DFT results

At the ωB97X-D3(BJ) level, gaseous NH2⁺ (triplet, cation of: amino radical) shows a distance from central N to ligand H of 1.037 angstrom and a bond angle ∠(H–N–H) of 153 °.
According to ωB97X-D3(BJ), the oxidative-addition channel of the gas-phase Ir(acac)(CO) + NH3 reaction leading to IrH(acac)(NH2)(CO) (acac: acetylacetonate) (remark: a species has a lower, rearranged form) has an internuclear distance R(N-H) of the ruptured bond in the reaction product of 2.99 angstrom, a BO_Mayer(N–H) of the broken bond in the product of 0.05, an Ir-N distance in the product (new bond) of 1.94 angstrom, a MBO(Ir–N) for the new bond in the product of 1.10, an Ir-H distance in the product (new bond) of 1.55 angstrom and a MBO(Ir–H) for the new bond in the product of 0.95.
According to ωB97X-D3(BJ), the oxidative addition reaction W(CO)5 + NH3 → WH(NH2)(CO)5 in the gas phase has an internuclear distance R(N-H) of the ruptured bond in the reaction product of 3.68 angstrom, a BO_Mayer(N–H) of the broken bond in the product of 0.04, a W-N distance in the product (new bond) of 2.09 angstrom, a MBO(W–N) for the new bond in the product of 0.87, a W-H distance in the product (new bond) of 1.76 angstrom and a MBO(W–H) for the new bond in the product of 0.66.
At the ωB97X-D3(BJ) level, the oxidative addition reaction Co(CO)2(NO) + NH3 → CoH(NH2)(CO)2(NO) in the gas phase (remark: spin-contaminated; a species has a lower, rearranged form; the path may end in a higher isomer of the product) shows an internuclear distance R(N-H) of the ruptured bond in the reaction product of 3.29 angstrom, a BO_Mayer(N–H) of the broken bond in the product of 0.05, a Co-N distance in the product (new bond) of 1.84 angstrom, a MBO(Co–N) for the new bond in the product of 0.92, a Co-H distance in the product (new bond) of 1.51 angstrom and a MBO(Co–H) for the new bond in the product of 0.74.
According to ωB97X-D3(BJ), the pre-reaction complex of the gas-phase oxidative addition MoI4 + NH3 → MoH(NH2)I4 (total spin 1) has a scissile N–H bond distance of 1.02 angstrom, a Mayer bond order for the nitrogen–hydrogen bond that undergoes cleavage in the reaction of 0.96, a Mo-N internuclear distance for the bond formed in going from reactants to products of 2.28 angstrom, a Mayer bond index of the Mo-N bond that the reaction creates of 0.43, a Mo-H internuclear distance for the bond formed in going from reactants to products of 2.80 angstrom and a Mayer bond index of the Mo-H bond that the reaction creates of 0.00.
According to ωB97X-D3(BJ), gaseous NHF2⁻ (doublet, in loosely held pieces, anion of: difluoroamine) has an interatomic distance d(N-H) of 1.116 angstrom and a shortest d(N–F) of 1.401 angstrom.
According to ωB97X-D3(BJ), the transition state of the gas-phase oxidative addition Rh(Me-amd)(CO) + NH3 → RhH(Me-amd)(NH2)(CO) (singlet path; Me-amd: N,N'-dimethylacetamidinate) has a breaking N–H bond length of 1.65 angstrom, a breaking-bond N-H MBO of 0.36, an incipient Rh–N bond distance of 2.02 angstrom, a BO_Mayer(Rh–N) of the forming bond of 0.66, an incipient Rh–H bond distance of 1.54 angstrom and a BO_Mayer(Rh–H) of the forming bond of 0.71.
According to ωB97X-D3(BJ), the oxidative addition reaction Pt(CH3)2 + NH3 → PtH(CH3)2(NH2) in the gas phase (remark: a species has a lower, rearranged form) has an internuclear distance R(N-H) of the ruptured bond in the reaction product of 3.35 angstrom, a BO_Mayer(N–H) of the broken bond in the product of 0.06, a Pt-N distance in the product (new bond) of 1.96 angstrom, a MBO(Pt–N) for the new bond in the product of 0.87, a Pt-H distance in the product (new bond) of 1.54 angstrom and a MBO(Pt–H) for the new bond in the product of 0.84.
According to ωB97X-D3(BJ), the transition state of the gas-phase oxidative addition RhCp + NH3 → RhH(NH2)Cp (via the spin-triplet route) has a breaking N–H bond length of 1.56 angstrom, a breaking-bond N-H MBO of 0.40, an incipient Rh–N bond distance of 2.00 angstrom, a BO_Mayer(Rh–N) of the forming bond of 0.66, an incipient Rh–H bond distance of 1.60 angstrom and a BO_Mayer(Rh–H) of the forming bond of 0.59.
At the ωB97X-D3(BJ) level, the reactant complex of the gas-phase oxidative addition Ir(C2H4)(acac) + NH3 → IrH(C2H4)(acac)(NH2) (singlet; acac: acetylacetonate) shows a scissile N–H bond distance of 1.02 angstrom, a Mayer bond order for the nitrogen–hydrogen bond that undergoes cleavage in the reaction of 0.95, an Ir-N internuclear distance for the bond formed in going from reactants to products of 2.08 angstrom, a Mayer bond index of the Ir-N bond that the reaction creates of 0.60, an Ir-H internuclear distance for the bond formed in going from reactants to products of 2.58 angstrom and a Mayer bond index of the Ir-H bond that the reaction creates of 0.00.
According to ωB97X-D3(BJ), the transition state of the gas-phase oxidative addition Ru(Me-amd)2(CO) + NH3 → RuH(Me-amd)2(NH2)(CO) (singlet path; Me-amd: N,N'-dimethylacetamidinate) has a breaking N–H bond length of 1.69 angstrom, a breaking-bond N-H MBO of 0.25, an incipient Ru–N bond distance of 2.10 angstrom, a BO_Mayer(Ru–N) of the forming bond of 0.76, an incipient Ru–H bond distance of 1.56 angstrom and a BO_Mayer(Ru–H) of the forming bond of 0.70.
According to ωB97X-D3(BJ), gaseous NHCl2⁺ (doublet, cation of: dichloroamine) has an interatomic distance d(N-H) of 1.023 angstrom, a distance from central N to ligand Cl of 1.620 angstrom, a bond angle ∠(Cl–N–Cl) of 123 ° and an angle between the N–Cl and N–H bonds of 118 °.
According to ωB97X-D3(BJ), the transition state of the gas-phase oxidative addition Rh(acac)(CO) + NH3 → RhH(acac)(NH2)(CO) (singlet path; acac: acetylacetonate) has a breaking N–H bond length of 1.65 angstrom, a breaking-bond N-H MBO of 0.35, an incipient Rh–N bond distance of 2.00 angstrom, a BO_Mayer(Rh–N) of the forming bond of 0.77, an incipient Rh–H bond distance of 1.54 angstrom and a BO_Mayer(Rh–H) of the forming bond of 0.72.
At the ωB97X-D3(BJ) level, the gas-phase oxidative addition Rh(C2H4)2(acac) + NH3 → RhH(C2H4)2(acac)(NH2) (acac: acetylacetonate) shows an internuclear distance R(N-H) of the ruptured bond in the reaction product of 2.50 angstrom, a BO_Mayer(N–H) of the broken bond in the product of 0.00, a Rh-N distance in the product (new bond) of 2.00 angstrom, a MBO(Rh–N) for the new bond in the product of 0.99, a Rh-H distance in the product (new bond) of 1.55 angstrom and a MBO(Rh–H) for the new bond in the product of 0.73.
According to ωB97X-D3(BJ), the transition state of the gas-phase oxidative addition Rh(acac) + NH3 → RhH(acac)(NH2) (triplet path; acac: acetylacetonate) has a breaking N–H bond length of 1.54 angstrom, a breaking-bond N-H MBO of 0.37, an incipient Rh–N bond distance of 1.94 angstrom, a BO_Mayer(Rh–N) of the forming bond of 0.83, an incipient Rh–H bond distance of 1.59 angstrom and a BO_Mayer(Rh–H) of the forming bond of 0.68.
At the ωB97X-D3(BJ) level, the transition state of the gas-phase oxidative addition Ir(Me-amd)(CO)2 + NH3 → IrH(Me-amd)(NH2)(CO)2 (singlet path; Me-amd: N,N'-dimethylacetamidinate) shows a breaking N–H bond length of 1.45 angstrom, a breaking-bond N-H MBO of 0.32, an incipient Ir–N bond distance of 2.08 angstrom, a BO_Mayer(Ir–N) of the forming bond of 0.68, an incipient Ir–H bond distance of 1.64 angstrom and a BO_Mayer(Ir–H) of the forming bond of 0.65.